Computed values

Cs3LiO7P2 (#20); r²SCAN; average Bader volume per Cs atom 34.0 Å^3; average Bader volume per Li atom 3.3 Å^3; average Bader volume per P atom 2.9 Å^3; average Bader volume per O atom 17.5 Å^3
intermetallic CaMgPt2Al (#119); r²SCAN; minimum magnesium–platinum bond distance d_min 2.58 Å; minimum platinum–aluminum bond distance d_min 2.58 Å; minimum calcium–platinum bond distance d_min 3.19 Å